| formula | symmetry | system | method | remark | result |
|---|---|---|---|---|---|
| amorphous oxide of In and Zn in the atomic ratio 2:1 | - | H atom (neighbours In at 1.98 Å (which has 5 O), In at 2.08 Å (4 O); nearest O at 2.63 and 2.67 Å) at an O vacancy holding two H (charge +2; as one H on metal and a hydroxyl; the missing O was bonded to 3 In and 1 Zn; nearest metals In at 2.1 Å, In at 2.1 Å, In at 2.6 Å, Zn at 2.9 Å and In at 3.2 Å) | HSE06 on r2SCAN geometries | such values missed their lab check, which had only other elements; a learned potential made the glass | ²H quadrupole coupling C_Q (eQV_zz/h) 0.030 MHz; electric-field-gradient (EFG) asymmetry η 0.58 |
| amorphous oxide of Ga and Zn in the atomic ratio 1:1 | - | Zn atom (with a share of the trapped electrons; neighbours O at 1.97, 2.03 and 2.09 Å; nearest metal Ga at 2.43 Å; 1.87 Å from the defect) at an O vacancy with one H 2.8 Å away (charge -1; as H on metal; the missing O was bonded to 2 Ga and 1 Zn; the metals nearest to the vacant site are Ga at 1.5 Å, Zn at 1.9 Å, Ga at 2.1 Å, Zn at 3.3 Å and Ga at 3.4 Å) | r2SCAN ΔSCF | not checked against measurements; a learned potential made the glass; metals trap two of the electrons; without the cell's charged background, about 0.2 eV higher per unit of positive charge | Zn 2p core-level shift (CLS) from the mean Zn binding energy in the pristine film -0.12 eV |
| SiO2 (amorphous, surface OH: 4.1 nm⁻²) | - | band of the Si-O stretch of OH bonded to Si (the 3rd highest in wavenumber of 3 such; one mode per cell) at the reacting site before the step O-H* + O-SiMe2(NMe2)* → (O)2SiMe2* + HNMe2 (earlier: SiMe2(NMe2)2 binds at O-H and loses NMe2 as HNMe2), 1.5 nm² cell | r2SCAN+rVV10 | not checked against measurements; one small patch, and a learned potential made the glass | infrared intensity per cell for polarization perpendicular to the surface 8.2 km/mol |
| InGaZnO4 (amorphous, surface OH: 6.9 nm⁻²) | - | band of the wag of CH2 bonded to C and O (mixed with the umbrella of CH3 bonded to C; 3 modes per cell) at the reacting site after the step O-H* + Si(OEt)4 → O-Si(OEt)3* + EtOH, 1.2 nm² cell | rev-vdW-DF2 | such values missed their lab check in r2SCAN+rVV10; one small patch, and a learned potential made the glass; the product may have lower forms | harmonic vibrational frequency (intensity-weighted average) 1362 1/cm |
| polar orthorhombic hafnia | Pca21, #29 | Mg–N defect pair (Mg(Hf)–N(O)), charge +2, spin 1/2, on the O site with 3 Hf at a mean 2.10 Å, about C1 symmetry, nucleus: N with 2 O at 1.34 to 1.36 Å, 1 Mg at 2.29 Å and 1 Hf at 2.31 Å, part of the defect and with the most spin | DD-PBE0 on HSE06 geometries | the electron may be partly the host's own | isotropic ¹⁴N hfcc 33.2 MHz; nitrogen-14 anisotropic hyperfine parameter (A∥ − a)/2 36.2 MHz; quadrupolar coupling constant CQ for nitrogen-14 4.68 MHz; Voronoi spin population of the atom 0.589 electrons |
| single Nb atom adsorbed on Ta(110) | - | unreacted with the surface | RPBE | the same calculation in r2SCAN+rVV10 missed its lab check | atomic binding energy to the surface, referenced to the atom in vacuum (positive if bound) 5.45 eV |
| gas-phase silyl group transfer between HfF4 and SiHCl3 producing Hf(SiCl3)F3 and HF | - | - | PW6B95-D3(BJ)//ωB97X-D3(BJ) | not checked against measurements; the saddle lies below the separated products | activation enthalpy at 298 K relative to the separated reactants on the singlet surface 191.9 kJ/mol |
| an O vacancy with added H near the interface of Al2O3 on Ga-terminated GaAs(001) | - | 0.1 Å into the amorphous Al2O3 from interface 1, the upper cation-terminated (001) face of GaAs against Al2O3 | HISS | one site in one model; includes a wider rearrangement of the stack; not checked against measurements | Eb(H) at constant q = +1 (vs. free H atom, Eb > 0 means bound) 1.97 eV; Eb(H) at constant q = 0 (vs. free H atom, Eb > 0 means bound) 1.58 eV; binding energy with respect to free atomic hydrogen for a Fermi level at the GaAs conduction-band edge (positive means favourable) 2.34 eV |